NaN3 (C2/m) was studied in r2SCAN, where its highest lattice vibrational frequency equals 2272 cm-1, its highest LO phonon frequency at Γ equals 2270 cm-1, its arithmetic mean of the phonon frequencies equals 517 cm-1, its Debye temperature θD from the average phonon frequency equals 991 K, its largest frequency gap in the phonon band structure equals 728 cm-1 and its ZPVE equals 96.1 meV/atom.

HgP₂ (R3m) was studied in r2SCAN+rVV10, where its root-mean-square displacement of mercury along the c axis at 298 K equals 0.223 Å, its 298 K rms displacement ⟨u_⊥c²⟩^(1/2) of mercury atoms equals 0.236 Å, its root-mean-square displacement of phosphorus along the c axis at 298 K equals 0.161 Å and its 298 K rms displacement ⟨u_⊥c²⟩^(1/2) of phosphorus atoms equals 0.094 Å.

CaMg₁₄NiO₁₆ (Pmmm) was studied in r2SCAN+U, where its RMS atomic displacement (Ni, a axis, 298 K) equals 0.061 Å, its Ni rms displacement from equilibrium along b, ⟨u_b²⟩^(1/2), at 298 K equals 0.052 Å, its root-mean-square displacement of nickel along the c axis at 298 K equals 0.063 Å, its RMS atomic displacement (O, a axis, 298 K) equals 0.065 Å, its O rms displacement from equilibrium along b, ⟨u_b²⟩^(1/2), at 298 K equals 0.065 Å and its root-mean-square displacement of oxygen along the c axis at 298 K equals 0.065 Å.

Holes in Ga₃AlP₄ (I4̄2m) was studied in r2SCAN + spin-orbit coupling, where its maximum S²σ/τ at room temperature equals 17 ×10¹⁰ W/(m K² s), its maximum S²σ/τ at 600 K equals 46 ×10¹⁰ W/(m K² s) and its maximum S²σ/τ at 900 K equals 82 ×10¹⁰ W/(m K² s).

N-type carriers in Sc₄C₃ (I4̄3d) was studied in HSE06 + spin-orbit coupling, where its thermoelectric power at 600 K and a carrier density of 1e+18 cm⁻³ equals -619 μV/K, its thermoelectric power at 600 K and a carrier density of 1e+19 cm⁻³ equals -423 μV/K, its thermoelectric power at 600 K and a carrier density of 1e+20 cm⁻³ equals -239 μV/K and its thermoelectric power at 600 K and a carrier density of 1e+21 cm⁻³ equals -123 μV/K.

Na₃CoO₃ (P1̄) was studied in r2SCAN+U, where its calculated smallest valence-to-conduction band separation at the same k-point equals 2.21 eV.

YScO₂Se (P2₁/m) was studied in r2SCAN, where its highest lattice vibrational frequency equals 644 cm-1, its highest LO phonon frequency at Γ equals 619 cm-1, its arithmetic mean of the phonon frequencies equals 292 cm-1, its Debye temperature θD from the average phonon frequency equals 560 K, its largest frequency gap in the phonon band structure equals 0 cm-1 and its ZPVE equals 54.3 meV/atom.

Sm₄O₄Se₃ (Amm2) was studied in r2SCAN, where its effective e33 along the optimum direction equals 1.11 C m⁻², its hydrostatic d coefficient magnitude equals 0.5 pC/N, its maximum g33 over all directions equals 188 mV m/N, its largest squared thickness coupling factor equals 4.2 %, its largest thickness-shear coupling k² equals 41.6 % and its highest transverse thin-film piezoelectric coefficient e31,f equals 2.78 C m⁻².

Within r2SCAN, BaBiF₅ (C2/c) is found to have a cell volume per atom of 15.9 Å³ per atom.

Within r2SCAN, SrAg₂Si₂ (I4/mmm) is found to have a percent a-axis strain at 1% volumetric strain of 0.38 and a percentage change in lattice constant c for a volume change of 1% of 0.24.

Within r2SCAN, SrSnGeO5 (C2/c) (at 600 K) is found to have a κ_lat of 2.3 W/mK, a lattice thermal conductivity κl in the absence of isotopic disorder of 2.3 W/mK, a phonon thermal conductivity κph in grains of size 100 nm of 2.0 W/mK, a lattice thermal diffusivity of 0.82 mm²/s, a ρc_v of 2.82 MJ/(m³ K) and an anharmonic phonon line width in % of frequency (heat-capacity-weighted average) of 5.1.

Within r2SCAN+U, orthorhombic perovskite iron(II) titanate is found to have a formation energy per atom of -2.53 eV per atom. As measured, FeTiO3 (ilmenite, R-3) has a formation enthalpy of -1236.6 kJ/mol (298.15 K).